We ran r²SCAN on an In atom (with a share of the trapped electrons; neighbours O at 2.12, 2.15 and 2.20 Å; nearest metal Zn at 2.60 Å; 1.27 Å from the defect) at an O vacancy (charge 0; the missing O was bonded to 1 In and 2 Zn; nearest metals In at 1.3 Å, Zn at 1.7 Å, Zn at 2.7 Å, Zn at 2.8 Å and Zn at 3.2 Å) in amorphous In-Ga-Zn oxide (In:Ga:Zn = 5:1:6) (remark: a learned potential made the glass; includes a lasting rearrangement of the glass) and found that its gain of s electrons in the atom's sphere (relative to the same atom without the defect) is 0.19.

When a Ga atom (with a share of the trapped electrons; neighbours O at 1.85, 1.87 and 1.94 Å; nearest metal Ga at 2.45 Å; 1.4 Å from the defect) at an O vacancy (charge 0; the missing O was bonded to 3 Ga; nearest metals Ga at 1.4 Å, Ga at 1.9 Å, Ga at 2.3 Å, In at 3.4 Å and Ga at 3.7 Å) in amorphous ternary oxide containing indium and gallium in a mole ratio of 1 to 1 is calculated with r²SCAN (remark: a learned potential made the glass), the gain of s electrons in the atom's sphere (relative to the same atom without the defect) is 0.06.

We ran r²SCAN on an In atom (with a share of the trapped electrons; neighbours O at 2.10, 2.13, 2.17 and 2.20 Å; nearest metal Ga at 3.12 Å; 1.85 Å from the defect) at an O vacancy (charge 0; the missing O was bonded to 4 In; nearest metals In at 1.8 Å, In at 2.0 Å, In at 2.4 Å, In at 2.6 Å and In at 3.3 Å) in amorphous ternary oxide containing indium and gallium in a mole ratio of 3 to 1 (remark: a learned potential made the glass; it may ionize in a larger cell) and found that its gain of s electrons in the atom's sphere (relative to the same atom without the defect) is 0.08.

When a Ga atom (with a share of the trapped electrons; neighbours O at 1.91, 1.93 and 1.97 Å; nearest metal Zn at 2.42 Å; 3.77 Å from the defect) at interstitial H (charge -1; as a hydroxyl; nearest metals Zn at 2.5 Å, In at 2.6 Å, In at 2.7 Å, In at 2.7 Å and In at 2.7 Å) in amorphous InGaZnO4 (cooled at 3 K/ps) is calculated with r²SCAN (remark: a learned potential made the glass; metals trap two of the electrons, and in HSE06 such forms are almost never as stable as charge +1; includes a lasting rearrangement of the glass), the gain of s electrons in the atom's sphere (relative to the same atom without the defect) is 0.13.